Crystal	Symmetry	System	Method	Remark	Result
Ga₃CuP₂Se₂	P4̄m2	-	LAK	doubtful	conduction-band effective mass 0.24 m₀
CaSb₂S₃O	Cm	-	SevenNet-l3i5 (machine-learned potential)	-	V/N 25.3 Å3/atom
ZnRhSc₂	P4/mmm	-	AM05	-	electronic DOS in a window of about ±0.2 eV centered on the Fermi energy 0.652 states/eV per atom
In2Al5As4P3	R3m	-	r²SCAN	-	theoretical density 3.853 g/cm3; mean NN distance 2.447 angstrom; length of lattice vector a 4.035 angstrom; lattice constant c 69.42 angstrom; average P-site bond length (4 nearest neighbors) 2.469 angstrom
LiAg3O2	Amm2	-	r²SCAN	-	mean nearest-neighbour (NN) distance of silver for a coordination number of 3 2.304 angstrom
AlPt₄Ti	Cmmm	biaxially strained by +3% in the (001) plane	PBEsol+DMFT	-	theoretical band gap 0.00 eV
Al₂Sr₃As₄	C2/c	external pressure of 0.5 GPa	HSEsol	-	theoretical minimum direct band gap 1.734 eV
InScS₂	P6₃/mmc	-	GGA-PBEsol	doubtful	static εr 42.4